According to r2SCAN meta-GGA, a (102) slab of intermetallic Mg2HfIn3 in P4/mmm, No. 123 has a surface energy of 0.77 J/m2.